Calculated properties

Formula & Symmetry & Case & Functional & Result \\
\hline
TiCuAl2 & P4/mmm & - & AM05 & mean density of states in a window of roughly ±0.2 eV centred on E_F 0.550 states/eV per atom; mean magnitude of the group velocity on the Fermi surface 3.751 10⁵ m/s \\
AgCuAl2 & - & (110) film, about 8 Å thick, with Au for the outermost Ag & DFT (PBEsol) & E_vac − E_F 4.61 eV \\